Calculated properties

tetragonal P42/nmc HfO2 with Y substituting 12.5% of the cation sites and charge-compensating vacancies on 3.12% of the O sites, clamped to the polar phase's (001) plane at +2% biaxial strain, in its own lowest orientation, one quasi-random Hf28Y4O62 cell; r2SCAN+rVV10 (remark: the tetragonal cell is distorted, and is tetragonal only on average); average Born effective charge of Y 3.88 e; average Born effective charge of Hf 5.08 e; average Born effective charge of O -2.54 e